First-principles data

* Ni6AgCu (C2/m): EAM (force field) (remark: without LO-TO splitting) highest Γ-point phonon frequency 282 cm⁻¹